Computed values

* h-BN monolayer, free-standing, with a 21.8° tilt grain boundary of 5- and 7-membered rings with like-atom B-B bonds, and one Re atom: rev-vdW-DF2 on r2SCAN+rVV10 geometries (remark: the same calculation in r2SCAN+rVV10 missed its lab check; a second code binds it more weakly) binding energy (at its deepest site, against the free atom, positive if bound) 1.40 eV, energy relative to the free atom (at the transition state for passing through) 0.27 eV
* amorphous indium-zinc oxide (1:3 In:Zn), O atom (bonded to 3 In and 1 Zn at 1.92 to 2.38 Å), quenched sample no. 2, free of defects: LAK on r2SCAN geometries (remark: such values missed their lab check; a learned potential made the glass) quadrupole coupling C_Q of ¹⁷O -1.40 MHz
* amorphous indium-gallium oxide (3:1 In:Ga), O atom (bonded to 4 In; 2.83 Å from the defect) at an O vacancy holding two H (charge 0; as two H on metals; the missing O was bonded to 3 In; nearest metals In at 1.9 Å, In at 2.1 Å, In at 2.1 Å, In at 3.7 Å and In at 3.7 Å): DFT (r2SCAN) (remark: such values missed their lab check; a learned potential made the glass) quadrupole coupling C_Q of ¹⁷O 3.69 MHz, field-gradient asymmetry η 0.23
* polar orthorhombic (Pca21) HfO2 with Sc on 3.12% of the cation sites and Ta on 3.12% of the cation sites, stress-free, one quasi-random Hf30ScTaO64 cell, uniform polarization reversal through the tetragonal structure: DFT (LDA) (remark: not checked against measurements) switching barrier 77.7 meV per formula unit, energy of the reversed state relative to the start, with the dopants left in place -0.1 meV per formula unit, spontaneous polarization (half the charge switched along c) 57.0 μC/cm²
* breakdown of CCCHCO already adsorbed on cobalt (0001) into CHCC* and CO*: rev-vdW-DF2 (remark: not checked against measurements) reaction energy (each species adsorbed separately) -0.33 eV
* bare copper(111), reaction Cu(hfac)2 → Cu(hfac)* + hfac* (Cu(hfac)2 = bis(hexafluoroacetylacetonato)copper), supercell area of 1.48 nm²: optB88-vdW//r2SCAN+rVV10 (remark: not checked against measurements) reaction energy (from the separated reactants to the adsorbed products, with the surface annealed) -2.03 eV
* the reaction Ti(CH3)* + H* → Ti* + CH4* on Si-terminated C54-TiSi2(111): r2SCAN+rVV10//rev-vdW-DF2 (remark: this method puts whole depositions too far uphill) reaction energy (each species adsorbed separately) -0.02 eV
* BCl3 on a fluorinated monoclinic HfO2(001) slab with 7.6 F in bridging sites per nm², molecular adsorption, coverage 0.95 nm⁻²: r2SCAN+rVV10 (remark: not checked against measurements; partly dissociated, with a bond stretched by over 18%; one of several forms of this termination; the surface is metastable, as it has a lower form) adsorption energy (negative if bound) -1.46 eV
* Pd_N defect in a freestanding h-BN monolayer: hybrid DFT (HSE06) (remark: such values missed their lab check) transition level above valence band (+1/0) 2.40 eV, transition level relative to the vacuum level (+1/0) -4.17 eV, transition level above valence band (0/-1) 4.94 eV, transition level relative to the vacuum level (0/-1) -1.63 eV
* LiPd in P-6m2: RPBE + Boltzmann transport (remark: the same calculation in r2SCAN missed its lab check) phonon-limited resistivity at 295 K (along a) 2.56 μΩ cm, phonon-limited resistivity at 295 K (along c) 9.19 μΩ cm, phonon-limited resistivity at 295 K (averaged over directions) 3.37 μΩ cm
* β-silicon nitride in #176, Mn at the Si position, charge -2, spin 5/2, about Cs symmetry, nucleus: Mn with 4 N at 1.97 to 1.99 Å, part of the defect and with the most spin: r2SCAN on HSE06 geometries (remark: not checked against measurements) quadrupole coupling eQVzz/h of ⁵⁵Mn 13.7 MHz
* gaseous WOS2, name: oxodisulfidotungsten: ωB97M-V//ωB97X-D3(BJ) change in the cation's energy on relaxing from the neutral's geometry (the cation is rearranged) -0.25 eV, change in the anion's energy on relaxing from the neutral's geometry -0.39 eV
* the gas-phase dissociative electron attachment e⁻ + SeCl(NEtMe) → SeCl⁻ + NEtMe: ωB97M-V//ωB97X-D3(BJ) (remark: not checked against measurements) thermochemical threshold energy at 0 K -0.12 eV
* gas-phase reaction MoCl(NMe2)4 → MoCl(NMe2)3 + NMe2: PBE0-D3(BJ) Mo-N distance to the leaving ligand in the reactant 1.966 Å, total Wiberg-Mayer bond order to the leaving ligand 0.92, relaxed force constant of the bond that breaks 296 N/m, Bader charge on the leaving ligand in the reactant -0.40 e, electronic dissociation energy to unrelaxed fragments 346 kJ/mol
* gaseous Ta(NEt2)2, name: bis(diethylamido)tantalum: ωB97M-V//ωB97X-D3(BJ) (remark: a ground state's spin is unsure; spin-contaminated) change in the cation's energy on relaxing from the neutral's geometry (the cation is rearranged) -0.26 eV
* monoclinic zirconia in #14, complex formed by F at the O position and N at the O position, q = 0, 3-fold and 4-fold coordinated O sites, host O–Zr bond lengths 2.05–2.16 Å and 2.15–2.27 Å, respectively: DFT (r2SCAN) Bader charge of Zr (mean over 2 atoms 1.8 Å from the defect's centre) 2.61 e, Bader charge of O (one atom 2.7 Å from the defect's centre, the lower in value of 2 sorts there) -1.36 e, Bader charge of O (one atom 2.7 Å from the defect's centre, the higher in value of 2 sorts there) -1.30 e, Bader charge of Zr (one atom 2.8 Å from the defect's centre) 2.63 e, Bader charge of O (one atom 2.8 Å from the defect's centre) -1.35 e, Bader charge of O (one atom 2.9 Å from the defect's centre) -1.35 e
* gaseous IrO2I2, name: diiododioxoiridium: CCSD(T)//ωB97X-D3(BJ) (remark: not checked against measurements; spin-contaminated; probably a little low, as the bonds to iodine come out too short) anion vertical detachment energy 4.86 eV
* homogeneous gas reaction SiH2Cl2 + CH3 → SiH2Cl + CH3Cl (abstraction route): ωB97M-V//ωB97X-D3(BJ) reaction enthalpy at 298 K 113.6 kJ/mol, Gibbs energy of reaction at 100 °C and 1 bar 108.4 kJ/mol, Gibbs energy of reaction at 200 °C and 1 bar 107.4 kJ/mol, Gibbs energy of reaction at 300 °C and 1 bar 106.7 kJ/mol, Gibbs energy of reaction at 400 °C and 1 bar 106.1 kJ/mol
* CHCHCO* + O* -> CCHCO* + OH* on Ni (111): RPBE//rev-vdW-DF2 (remark: not checked against measurements) reaction energy (each species adsorbed separately) 0.32 eV
* monoclinic gallium oxide, Au at the Ga position, octahedral Ga site, +2 charge state, phonon-carrier scattering neglected, defect concentration 1×10²⁰ cm⁻³, 300 K, RTA: HSE06 (partly with r2SCAN force constants) + T-matrix and Boltzmann transport (remark: the same calculation in r2SCAN missed its lab check on dopants that give free carriers; the defect's scattering is probably a little low) phonon frequency (below which 50% of the heat is carried) 2.1 THz, phonon mean free path (below which 50% of the heat is carried) 72 nm
* polar orthorhombic (Pca2_1) HfO2, Al on 6.25% of cation sites, Sc on 6.25% of cation sites, compensating O vacancies on 3.12% of O sites, unstressed, one Hf28Al2Sc2O62 SQS, +P to −P along the lowest unconstrained path located, 32 f.u. switched: DFT-PBEsol (remark: not checked against measurements) switching barrier 13.6 meV per formula unit
* Heusler YAu2In in Fm-3m, r2SCAN structure: DFT (r2SCAN) product ρλ of resistivity and mean free path (constant mean free path) 11.6 ×10⁻¹⁶ Ω m²
* the fcc Cu(111) / Y-terminated C15 Al2Y(111) junction, listed from the bottom up, matched at 19:4 surface cells, strained by up to 0.4%, each crystal's close-packed rows turned from the last one's by 23°: DFT (r2SCAN) (remark: an idealized interface) net Bader charge per area of the lower Cu -8.6 e/nm², net Bader charge per area of the upper Al2Y 8.6 e/nm²
* elementary step AlClI2* → AlI2* + Cl* at the Al/Co-terminated (110) surface of CoAl: harmonic transition-state theory on r2SCAN+rVV10//rev-vdW-DF2 (remark: the same calculation in rev-vdW-DF2 missed its lab check on barriers; the slab's lower magnetic state isn't used) log10 of the reaction probability per collision from the gas (300 °C) 0.0
* CH3CH2CHC on Pt(111): r2SCAN+rVV10//rev-vdW-DF2 (remark: the same calculation in rev-vdW-DF2 missed its lab check) formation energy (against CH4(g) and H2(g)) 2.59 eV
* NH decomposition (NH* → H* + N*) over F-modified Rh(111) with 13.9 F adatoms per nm², A = 1.01 nm²: RPBE//rev-vdW-DF2 (remark: not checked against measurements; an adsorbed atom has sunk below the surface) reaction energy (each species adsorbed separately) 1.12 eV
* the Σ61 (11 1 0)[001] symmetric tilt grain boundary in bcc Mo: DFT (r2SCAN) shortest Mo-Mo distance 2.55 Å
* HF on GaN(0001) covered by F at three-quarters of a monolayer, counted per top Ga atom, molecular adsorption, coverage 0.95 nm⁻²: r2SCAN+rVV10 (remark: partly dissociated, with a bond stretched by over 18%; the slab has an unscreened polarization field; a bond of the surface opens) shortest bond from adsorbate F to surface Ga 1.89 Å, shortest bond from adsorbate H to surface F 1.17 Å, shortest hydrogen bond (F-H···F, from the adsorbate's H to the acceptor) 1.17 Å, largest change in F-H bond length on adsorption 0.210 Å
* the reaction NO* → N* + O* on Ni/Si-terminated NiSi(111): optB88-vdW//rev-vdW-DF2 (remark: not checked against measurements) reaction energy (each species adsorbed separately) -2.61 eV
* 3C-silicon carbide in #216, In at the C position, charge state +2, 3 unpaired electrons: DFT (r2SCAN) on-site force constant of In (in any direction) 17.2 eV/Å²
* gaseous CrO2Cl, name: chlorodioxochromium: B2GP-PLYP-D3(BJ)//ωB97X-D3(BJ) (remark: not checked against measurements) anion vertical detachment energy 2.86 eV
* uncovered TiN(100) vs. amorphous Si3N4 functionalized with NH2 at 4.3/nm² and NH at 4.3/nm², initial uptake of tricarbonyl(trimethylenemethane)ruthenium after the inhibitor benzotriazole (100 Pa; a full layer wherever it stays), precursor partial pressure 10 Pa: transition-state theory on r2SCAN+rVV10 (no better than guessing on published processes) (remark: this method missed its lab check on sticking probabilities; first steps on ideal surfaces, not a film's selectivity; one patch of a glass that a learned potential made; the limits are for a further step that takes 1 s or no time; the slab has a lower form; this approach missed its lab check on selectivity; uptake on Si3N4 may be too low; uptake on TiN(100) is rough) lower limit of log10 of the uptake rate on TiN(100) over that on Si3N4 (150 °C) -40.5, lower limit of log10 of the uptake rate on TiN(100) over that on Si3N4 (250 °C) -33.1, lower limit of log10 of the uptake rate on TiN(100) over that on Si3N4 (350 °C) -28.1, upper limit of log10 of the uptake rate on TiN(100) over that on Si3N4 (150 °C) -34.9, upper limit of log10 of the uptake rate on TiN(100) over that on Si3N4 (250 °C) -26.7, upper limit of log10 of the uptake rate on TiN(100) over that on Si3N4 (350 °C) -22.8